First-principles data

With HSE06, we obtain for the N_O defect in a-In-Ga-Zn-O with a cation ratio of In:Ga:Zn = 3:1:2 (O site, originally CN = 3 with r(O–In) = 2.07, 2.13, 2.15 Å) (remark: a learned potential made the glass; not checked against measurements, and a related check on crystals missed; a single hole may be bound too weakly; one site in one model) an acceptor level (0/−1) below Ec of -0.38 eV and an acceptor level (0/−1) above Ev of 2.69 eV.

With r2SCAN, we obtain for wurtzite AlN with Be on 25% of the cation sites and Ge on 25% of the cation sites (stress-free, one quasi-random Al24Be12Ge12N48 cell, single domain) (remark: the same calculation in r2SCAN+rVV10 missed its lab check) a d33 of 2.7 pm/V, a d31 of -1.1 pm/V, a d15 of -1.3 pm/V and an effective piezoelectric coefficient d33,f of a clamped film along c of 2.23 pm/V.

With HSE06 ΔSCF, we obtain for an O atom (bonded to 2 Si at 1.62 to 1.64 Å with an angle of 138°; 2.7 Å from the defect's centre; 0.5 Å into the Si from the interface) at interstitial H (charge +1; 2.5 Å into the Si from the interface) in a stack of structural model 2 of SiO2 on (001)-oriented Si (remark: atoms' shifts narrowly missed their lab check; one small model of the interface) a XPS binding-energy shift of O 1s from the same atom's defect-free value of 0.69 eV.

Calculations on MoOCl4 adsorbed on a full inhibitor layer of bis(dimethylamino)dimethylsilane (bound by SiMe2(NMe2)2 + H* → SiC4H12N* + C2H7N; 2.1 per nm²) on amorphous SiO2 with 4.1 OH per nm² (1.45 nm² cell) with rev-vdW-DF2//r²SCAN+rVV10 (remark: not checked against measurements; one patch of a glass that a learned potential made; the adsorbed precursor is ionized, so this holds only at about one per cell; the slab has a lower form) yield a molecular E_ads, negative for exothermic adsorption of -0.81 eV.

With HSE06, we obtain for self-trapped holes (a peroxide at charge +2) in amorphous In-Ga-Zn oxide (In:Ga:Zn = 2:1:1) (on atoms within a few Å of an O site at the top of the valence band, originally bonded to Zn at 1.98 Å, In at 2.15 Å, In at 2.17 Å, In at 2.32 Å, Fermi level at the conduction band minimum, against the perfect film) (remark: a learned potential made the glass; not checked against measurements, and a related check on crystals missed; a single hole may be bound too weakly; one site in one model; a lower form of another sort isn't counted) an E_form, charge state +1 of 1.73 eV.

With PBEsol on r²SCAN geometries, we obtain for La at an Ta site in a-Ta50Si20N30 (site-averaged) (remark: not checked against measurements; a learned potential made the glass) a substitutional defect formation energy (bulk La and bulk Ta reservoirs) of 0.77 eV.

With r²SCAN on r²SCAN+rVV10 geometries, we obtain for a Cl atom (bonded to 3 Mo of the surface) of reacted SiHCl3 (split into Cl2HSi (on O) and Cl (on Mo)) on Mo(110)-(2×1)-O (θ = 1/2, 3-fold hollow sites) (at a coverage of 0.89/nm²) (remark: other products may be lower) a Bader effective charge of chlorine in the ground state of -0.56 e, a Bader charge of Cl with the core hole (hole charge included) of -0.05 e and an extra electrons in the adsorbate's Bader volumes with the core hole relative to the ground state (overestimate of charge transfer) of 0.50.

Calculations on the recoil ejection of O from the surface of fluorinated (-111)-oriented surface of monoclinic-phase HfO2 with fluorine at 18.3 atoms per square nanometre (kick 25° from the outward normal at a random open azimuth to the O atom, which has 3 O-Hf bonds to the surface and lies 1.84 Å below the highest atom, 1.31 nm² cell at 0 K) with HSE06 on r²SCAN geometries (remark: not checked against measurements) yield a frozen-geometry removal energy E_rem of neutral O of 9.54 eV.

Calculations on an isolated pair of neutral O and Na atoms (lowest electronic state found, head-on collision, by centre-of-mass energy) with scalar-relativistic CCSD(T) (remark: not checked against measurements; less sure, as one determinant describes the pair poorly) yield a minimum internuclear distance at a collision energy of 10 eV of 1.174 Å.

Calculations on the reaction Mo(CO)6 → MoC6O6(NH2)* (in which the surface's Si-N bond parts, with what it took from the surface in brackets) at a full inhibitor layer of CF3COOH (bound by CF3COOH + NH2* → C2O2F3* + NH3; 3.4 per nm²), less one molecule per cell, on amorphous Si3N4 with 4.3 NH2 and 4.3 NH per nm² (1.16 nm² cell) with r²SCAN+rVV10 (remark: one patch of a glass that a learned potential made; the slab has a lower form) yield a r‡(O–Si) for the reacting atoms of 2.16 Å, a r‡(C–N) for the reacting atoms of 1.47 Å and a r‡(Si–N) for the reacting atoms of 1.94 Å.

Calculations on the reactant complex of the gas-phase protolysis NbF5 + (CH3)2NNH2 → Nb(CH3N(CH3)NH)F4 + HF (singlet) with PBE0-D3(BJ)//ωB97X-D3(BJ) (remark: not checked against measurements) yield an enthalpy relative to the separated reactants at 298 K of -117.3 kJ mol⁻¹.

With transition-state theory on optB88-vdW//r²SCAN+rVV10 (no better than guessing on published processes), we obtain for the initial uptake of bis(cyclopentadienyl)cobalt after the inhibitor aniline (100 Pa; a full layer wherever it stays) on bare Cu(111) vs. methylated a-SiO2 as a SiOCH model (2.8 nm⁻² Si-CH3, 1.4 nm⁻² OH) (gas-phase precursor at a pressure of 10 Pa) (remark: r2SCAN+rVV10 missed its lab check on sticking probabilities; first steps on ideal surfaces, not a film's selectivity; one patch of a glass that a learned potential made; the slab may have a lower form; this approach missed its lab check on selectivity; uptake on Cu(111) is rough; uptake on SiOCH is rough) a log10 of the Cu(111)/SiOCH uptake rate ratio at 150 °C of 6.9, a log10 of the Cu(111)/SiOCH uptake rate ratio at 250 °C of 4.5 and a log10 of the Cu(111)/SiOCH uptake rate ratio at 350 °C of 3.0.

Calculations on an extra Ca atom in hydrogenated amorphous carbon (a-C:H) with 36% H (Fermi level at mid-gap) with r²SCAN+rVV10 on r²SCAN geometries (remark: not checked against measurements; the glass is a bond-switching model; charge or spin leaves the guest in some cells) yield a charge state with the lowest formation energy of 1 e.

With optB86b-vdW, we obtain for a two-quintuple-layer α-In2Se3 slab (tetrahedral sides away from the van der Waals gap) during interlayer slip from AbBcA-BaCcB to AbBcA-CbAaC (biaxial strain of +2%, stacking sequence read from the bottom up, capital letters denote anions) (remark: the same calculation in r2SCAN+rVV10 missed its lab check; sensitive to the choice of valence shells) a shear domain wall width (Frenkel-Kontorova model) of 2.93 nm.

With r²SCAN+rVV10, we obtain for Ru(acac)3 adsorbed on Ru(0001), with a quarter layer of O in hcp hollows (2×2) (undissociated, 0.57 molecules/nm²) (remark: partly dissociated, with a bond stretched by over 18%) an adsorbate net charge from Bader analysis of -0.22 e, a change in surface work function due to the adsorbate of -1.45 eV and an absolute net spin population of the adsorbate from Hirshfeld analysis of 0.00 Bohr magnetons.

With CCSD(T)//ωB97X-D3(BJ), we obtain for the gas-phase dissociative electron attachment e⁻ + SiH3(dmp) → SiH3 + dmp⁻ (dmp: 3-dimethylaminopropyl) (remark: not checked against measurements) a thermodynamic threshold energy at 0 K of 3.59 eV.

Calculations on the reaction [C8H17S]* + HfCl4 → Cl* + [C8H17S]HfCl3 at a full inhibitor layer of 1-octanethiol (bound by OctSH → C8H17S* + ½ H2; 6.1 per nm²), less one molecule per cell, on clean Cu(111) (1.48 nm² surface unit cell, gas-phase pressure of 10 Pa) with transition-state theory on rev-vdW-DF2//r²SCAN+rVV10 (remark: not checked against measurements; from a constrained structure, not a true saddle; the products lie above the transition state; the separated products may be too high; the top may be a constrained point on the way into the layer; with estimated vibrations) yield a log10 of the net rate per site in s⁻¹ at 150 °C, for this reaction in the absence of competing ones of -14.7, a log10 of the net rate per site in s⁻¹ at 250 °C, for this reaction in the absence of competing ones of -12.0 and a log10 of the net rate per site in s⁻¹ at 350 °C, for this reaction in the absence of competing ones of -10.2.

Calculations on the gas-phase ligand exchange NbBr5 + Si2H6 → NbHBr4 + SiH3SiH2Br with ωB97X-D3(BJ) yield a Nb–H internuclear separation for the new bond in the first-listed product of 1.69 Å, a Mayer bond order (MBO) of the newly formed Nb–H bond in the first product of 0.94, a Hirshfeld charge q(Nb) in the first product of 0.59 e, a Si-Br bond length in the second product (bond formed by the reaction) of 2.23 Å, a Mayer bond order of the second product's new silicon–bromine bond of 1.11 and a Si Hirshfeld charge (reaction site, product 2) of 0.22 e.

With r2SCAN, we obtain for non-crystalline In-Ga-Zn oxide with In, Ga and Zn in a 5:1:6 molar ratio (remark: a learned potential made the glass) a share of linked metal-oxygen polyhedra that share a corner of 80 %, a share of linked metal-oxygen polyhedra that share an edge of 20 % and a share of linked metal-oxygen polyhedra that share a face of 1 %.

Calculations on H-decorated O vacancy near the interface of amorphous HfO2 on amorphous InGaZnO4 (z = 1.1 Å into amorphous HfO2, with z = 0 at interface 1) with r2SCAN (remark: one site in one model; includes a wider rearrangement of the stack; not checked against measurements) yield a binding energy of H relative to a free H atom (positive if bound), charge state +1 before and after binding of 4.20 eV.

With ωB97M-V//r²SCAN+rVV10, we obtain for the reaction Ni(CH3)* + F* → Ni vacancy + NiF(CH3)(g) at a top Ni atom (originally bonded to 5 F) on (110)-oriented NiF2 surface (1.20 nm² supercell) (remark: not checked against measurements) an E_des of the etch product of 4.53 eV.

With HSE06 on r²SCAN geometries, we obtain for a Zn atom (bonded to 4 O at 1.91 to 2.10 Å) in amorphous multicomponent oxide with In, Ga and Zn cations in a mole ratio of 4:2:3 (pristine, quenched model 3) (remark: such values missed their lab check; a learned potential made the glass) a ⁶⁷Zn quadrupolar coupling constant C_Q of -26.3 MHz.

With G0W0@r²SCAN + r²SCAN relaxation energies, we obtain for a rhodium atom occupying an indium lattice site in ZnInGaO4 (R3m) (remark: less sure for a partly filled d or f shell; the host's gap may be too narrow; not converged with the cell's size; not checked against measurements) a donor level (+1/0) above Ev of 1.65 eV.

With B2GP-PLYP-D3(BJ)//ωB97X-D3(BJ), we obtain for the gas-phase dissociative ionization e⁻ + ZrF3(NMe2) → ZrF3⁺ + NMe2 + 2 e⁻ (remark: not checked against measurements) a thermodynamic threshold energy at 0 K of 11.90 eV.